Calculated properties

a-InGaZnO4 functionalized with OH at 6.9 groups/nm², surface O atom (bonded to Ga and In, and to Ga of the adsorbate; 0.4 Å below the adsorbate-free surface's top heavy atom; one of 2 alike) beside the adsorbed product of the step O-H* + O-GaMe2* → (O)2GaMe* + CH4 (earlier: GaMe3 binds at O-H and loses Me as CH4), coverage 0.86 per nm²
functional: r2SCAN+rVV10
remark: one small patch, and a learned potential made the glass; the surface is metastable, as it has a lower form; the product may have lower forms
d(O–Ga): 1.89 Å
d(O–In): 2.06 Å
bond length between surface O and adsorbate Ga: 1.92 Å